Simulation summary

optB88-vdW//rev-vdW-DF2 predicts that SiBr₂Cl₂* → SiBrCl₂* + Br* on the Mo/Si-terminated (110) surface of tetragonal MoSi₂ (remark: not checked against measurements) has a reaction energy E_rxn, non-interacting separate adsorbates of -0.49 eV.